DFT results

| Compound | Symmetry | System | Theory | Remark | Result |
|---|---|---|---|---|---|
| MnSr$_2$TeO$_6$ | I4/m | - | EV93 | not the ground state | highest spin magnetic moment among all atomic sites 4.439 μ_B |
| Sc2NbVSi2 | P-4m2 | - | DFT (PBEsol) | doubtful | highest spin magnetic moment among all atomic sites 0.091 μ_B |
| ordered MnS0.25Se0.25Te0.5 | R3m | - | DFT (r2SCAN) | - | highest spin magnetic moment among all atomic sites 4.595 μ_B |
| BaCrF6 | R-3m | +1% biaxial strain in the (0001) plane, other dimensions held | DFT (r2SCAN) | - | highest spin magnetic moment among all atomic sites 1.784 μ_B; total energy per atom referenced to zero strain 1.301 meV per atom; direction-averaged in-plane stress σ$_{ip}$ (positive for tension) 1.356 GPa |